formula	method	remark	dipole moment μ [D]
gaseous Sb(N(CH3)2)2(CH3)	ωB97X-D3(BJ)	-	0.61
gaseous Rh(CH3O)F5	ωB97X-D3(BJ)	spin-contaminated; a ground state's spin is unsure	6.31